V5MnSi2 [P-4m2] was studied in AM05 (remark: doubtful: the average over energy may be far from the value at the Fermi level itself, and can even change the other way), where its density of states within about 0.4 eV of the Fermi energy equals 0.895 states/eV per atom.
CuCd2Mg [Fmmm, orthorhombic] was studied in MS0, where its density of states within about 0.4 eV of the Fermi energy equals 0.265 states/eV per atom.
Within DFT (r2SCAN), Ga_Fe (next to 8 Fe) in D03 Fe3Ge (1/24 substitution) is found to have a density of states within about 0.4 eV of the Fermi energy of 0.734 states/eV per atom, an electron spin polarization in an energy window around E_F of -50.22 %, a net μ_spin per cell of 54.97 Bohr magnetons and a highest spin moment of any atom of 2.778 Bohr magnetons.
Within MS-PBEl, Mn_Ni in NiSc2La [P4/mmm, tetragonal] (1/8 substitution) is found to have a density of states within about 0.4 eV of the Fermi energy of 1.081 states/eV per atom.
Within r²SCAN+D3(BJ), a neutral Ge-on-Ag antisite (site 3 of 3) in Sr2Ag4SnGe3 [P-4m2] (30-atom cell) is found to have a density of states within about 0.4 eV of the Fermi energy of 0.366 states/eV per atom.
Zr_Co in hcp Co (1/36 substitution) was studied in DFT (PBEsol), where its density of states within about 0.4 eV of the Fermi energy equals 1.000 states/eV per atom, its electron spin polarization in an energy window around E_F equals -48.27 % and its highest spin moment of any atom equals 1.684 Bohr magnetons.
W8Ta2Ti [C2/m, monoclinic] was studied in DFT (r2SCAN), where its density of states within about 0.4 eV of the Fermi energy equals 0.528 states/eV per atom.
AlTa6Ge [Pm-3, cubic] was studied in SCAN+rVV10, where its density of states within about 0.4 eV of the Fermi energy equals 0.985 states/eV per atom.
Within DFT (LDA), Pb_In in InAgZr2 [I4/mmm, tetragonal] (1/8 substitution) is found to have a density of states within about 0.4 eV of the Fermi energy of 0.957 states/eV per atom.
Within DFT (LDA), neutral V_Ni (4-fold site) in Ni5CuTe8 [I-4m2, tetragonal] (28-atom supercell) is found to have a density of states within about 0.4 eV of the Fermi energy of 0.630 states/eV per atom.
Within r²SCAN+rVV10, neutral V_Al (next to 9 Al, 1 Co and 4 Ru) in Al3CuCo3Ru [P4mm, tetragonal] (32-atom supercell) is found to have a density of states within about 0.4 eV of the Fermi energy of 0.682 states/eV per atom, an electron spin polarization in an energy window around E_F of -43.36 %, a net μ_spin per cell of 18.22 Bohr magnetons and a highest spin moment of any atom of 2.031 Bohr magnetons.
Within DFT (PBEsol), MoTaN [Cm, monoclinic] is found to have a density of states within about 0.4 eV of the Fermi energy of 0.576 states/eV per atom.